With DFT (PBEsol), we obtain for Si substituting for B (site 1 of 2) in iron pyroborate (P1̄, No. 2) (substituted fraction x = 1/8) a cell length a of 3.023 Å, a cell length b of 6.613 Å, a length of lattice vector c of 8.918 Å, a mean distance between the dopant and its 3 nearest neighbours of 1.602 Å and an atomic volume change ΔΩ/Ω0 of 2.108 %.
Calculations on S substituting for Se (site 1 of 2) in Sc₃SbSe₂ (C2/c, No. 15) (substituted fraction x = 1/12) with r2SCAN meta-GGA yield a cell length a of 6.858 Å, a cell length b of 11.89 Å, a length of lattice vector c of 6.845 Å, a mean distance between the dopant and its 6 nearest neighbours of 2.572 Å and an atomic volume change ΔΩ/Ω0 of -0.479 %.
With r2SCAN+D3(BJ), we obtain for Y substituting for Zr in zirconium ditelluride (P6₃mc, No. 186) (doped with 25% yttrium) a cell length a of 4.024 Å, a length of lattice vector c of 13.72 Å, a mean distance between the dopant and its 6 nearest neighbours of 3.029 Å and an atomic volume change ΔΩ/Ω0 of 1.804 %.
With HSE06 hybrid DFT, we obtain for Na₆Ca₃Ge₃SeBr₁₇ (P1, No. 1) a cell length a of 7.323 Å, a cell length b of 7.338 Å and a length of lattice vector c of 19.67 Å.
Calculations on Ba2N2At (C2/c) with r2SCAN meta-GGA yield a cell length a of 17.20 Å, a cell length b of 4.480 Å, a length of lattice vector c of 7.444 Å, a theoretical density of 6.036 g/cm3, a ⟨dNN⟩ of 2.276 Å and a lattice parameter β (conventional cell) of 100.4 deg.
Calculations on Bi substituting for Te in PtPdTe₂Se₂ (P2₁/c, No. 14) (substituted fraction x = 1/8) with r2SCAN meta-GGA yield a cell length a of 6.450 Å, a cell length b of 6.415 Å, a length of lattice vector c of 6.478 Å, a mean distance between the dopant and its 4 nearest neighbours of 2.800 Å and an atomic volume change ΔΩ/Ω0 of 0.473 %.
Calculations on Be₂Zn₂STe₃ (P4̄m2, No. 115) with r2SCAN meta-GGA yield a cell length a of 4.029 Å and a length of lattice vector c of 11.45 Å.
Calculations on Ga substituting for Si (5-fold site) in ThIrSi3 (I4mm) (under -2% of biaxial strain in the (001) plane (on the ordered crystal's own axes), 3.7% Ga) with DFT (PBEsol) yield a cell length a of 4.152 Å, a length of lattice vector c of 9.867 Å, a mean distance between the dopant and its 5 nearest neighbours of 2.556 Å and an atomic volume change ΔΩ/Ω0 of 0.282 %.